Calculated properties

Li₃SbSSe₃ (space group R3m) by LDA => computed lowest direct bandgap 1.632 eV